Compound  Functional  Remark  Thermochemical reaction threshold ΔE(0 K) [eV]
gas-phase ion-pair dissociation e⁻ + AlH2(OH) → AlH(OH)⁺ + H⁻ + e⁻  ωB97M-V//ωB97X-D3(BJ)  not checked against measurements  9.82
gas-phase dissociative electron attachment e⁻ + Hf(EtCp)(NMe2)3 → Hf(NMe2)3⁻ + EtCp  r2SCAN-D4//ωB97X-D3(BJ)  not checked against measurements  3.97